Calculated properties

At the r²SCAN level, Y3ZnGa12 (P4/mmm) shows an occupation n_4d per Y atom of 2.4, a band center ε_4d − EF of occupied Y states of -2.70 eV, an occupation n_3d per Zn atom of 9.9, a band center ε_3d − EF of occupied Zn states of -7.99 eV, an occupation n_4s per Ga atom of 1.1 and a band center ε_4s − EF of occupied Ga states of -6.01 eV. According to r2SCAN+rVV10, RbGe2SiP3 (Pmc21) has an occupation n_4p per Rb atom of 6.0, a Rb 4p-band center vs. VBM (occupied states) of -11.58 eV, an occupation n_4s per Ge atom of 1.4, a Ge 4s-band center vs. VBM (occupied states) of -8.17 eV, an occupation n_4p per Ge atom of 2.5 and an occupation n_3p per Si atom of 2.5.